First-principles data

With r2SCAN, we obtain for Mn2Au [I4/mmm] a states at Fermi level with spin-orbit coupling of 0.25 per eV per atom.
With r2SCAN+rVV10, we obtain for orthorhombic ZrCuRbTeSe2 [#63] a states at Fermi level with spin-orbit coupling of 0.04 per eV per atom.
With r2SCAN, we obtain for orthorhombic PtCo3 [#65] a states at Fermi level with spin-orbit coupling of 0.75 per eV per atom and a cohesive energy with spin-orbit coupling of 4.78 eV/atom.
Calculations on orthorhombic La4SrSb5 [#71] with r2SCAN+rVV10 yield a states at Fermi level with spin-orbit coupling of 0.38 per eV per atom.
Calculations on monoclinic Bi5La6Se [#12] with r2SCAN+rVV10 yield a states at Fermi level with spin-orbit coupling of 0.25 per eV per atom.
Calculations on cubic Mn4TaTi [#216] with r2SCAN yield a states at Fermi level with spin-orbit coupling of 0.89 per eV per atom and a cohesive energy with spin-orbit coupling of 4.25 eV/atom.
Calculations on trigonal PdIrRh [#164] with r2SCAN yield a states at Fermi level with spin-orbit coupling of 1.34 per eV per atom.
Calculations on tetragonal TiScSb [#129] with r2SCAN yield a states at Fermi level with spin-orbit coupling of 0.73 per eV per atom.
Calculations on monoclinic Sn3In2Ba2 [#12] with r2SCAN yield a states at Fermi level with spin-orbit coupling of 0.39 per eV per atom.
Calculations on Ti2Ta [P6/mmm] with r2SCAN yield a states at Fermi level with spin-orbit coupling of 0.79 per eV per atom and a cohesive energy with spin-orbit coupling of 5.56 eV/atom.
With r2SCAN+rVV10, we obtain for Mn2ZrTe4 [C2/m] a states at Fermi level with spin-orbit coupling of 0.06 per eV per atom.
Calculations on rhombohedral Bi3Mg3Ca [#148] with r2SCAN+rVV10 yield a states at Fermi level with spin-orbit coupling of 0.32 per eV per atom.
With r2SCAN, we obtain for Ca6PdAu5 [Cmmm] a states at Fermi level with spin-orbit coupling of 0.54 per eV per atom.
With r2SCAN, we obtain for orthorhombic PtMo3B3 [#63] a states at Fermi level with spin-orbit coupling of 0.37 per eV per atom.
Calculations on Hf3Zn2Ga2 [Immm] with r2SCAN yield a states at Fermi level with spin-orbit coupling of 0.50 per eV per atom.
With r2SCAN, we obtain for Na4HgTl3 [P-4m2] a states at Fermi level with spin-orbit coupling of 0.28 per eV per atom.
Calculations on orthorhombic Ba6Sb3O [#36] with r2SCAN+rVV10 yield a states at Fermi level with spin-orbit coupling of 0.25 per eV per atom.
With r2SCAN, we obtain for cubic GaHfRh2 [#225] a states at Fermi level with spin-orbit coupling of 0.83 per eV per atom.
With r2SCAN, we obtain for monoclinic Au3AgLa6 [#11] a states at Fermi level with spin-orbit coupling of 0.83 per eV per atom.
Calculations on cubic InIrNiZr [#216] with r2SCAN yield a states at Fermi level with spin-orbit coupling of 0.20 per eV per atom.
With r2SCAN, we obtain for LaMgIrZn2 [Imm2] a states at Fermi level with spin-orbit coupling of 0.48 per eV per atom and a cohesive energy with spin-orbit coupling of 3.42 eV/atom.
Calculations on Ta3Nb2W4 [C2/m] with r2SCAN yield a states at Fermi level with spin-orbit coupling of 0.75 per eV per atom and a cohesive energy with spin-orbit coupling of 7.36 eV/atom.
Calculations on cubic GaIrRuSc [#216] with r2SCAN yield a states at Fermi level with spin-orbit coupling of 0.70 per eV per atom.
With r2SCAN+rVV10, we obtain for triclinic Os2AgF12 [#2] a states at Fermi level with spin-orbit coupling of 0.32 per eV per atom.
With r2SCAN+rVV10, we obtain for cubic IrBaSb [#198] a states at Fermi level with spin-orbit coupling of 0.23 per eV per atom.
Calculations on monoclinic PdHf2Sb [#11] with r2SCAN yield a states at Fermi level with spin-orbit coupling of 0.55 per eV per atom.
With r2SCAN+rVV10, we obtain for rhombohedral Y8As3PTe4 [#166] a states at Fermi level with spin-orbit coupling of 0.40 per eV per atom.
Calculations on double perovskite IrYSr2O6 [#225] with r2SCAN yield a states at Fermi level with spin-orbit coupling of 0.22 per eV per atom.
Calculations on rhombohedral BiY2S [#166] with r2SCAN+rVV10 yield a states at Fermi level with spin-orbit coupling of 0.43 per eV per atom.
With r2SCAN, we obtain for orthorhombic Pu2K2F7 [#65] a states at Fermi level with spin-orbit coupling of 0.64 per eV per atom.
Calculations on YHfCu [I4/mmm] with r2SCAN yield a states at Fermi level with spin-orbit coupling of 0.38 per eV per atom and a cohesive energy with spin-orbit coupling of 4.76 eV/atom.
With r2SCAN, we obtain for SrAu4Cd2 [I4/mmm] a states at Fermi level with spin-orbit coupling of 0.24 per eV per atom.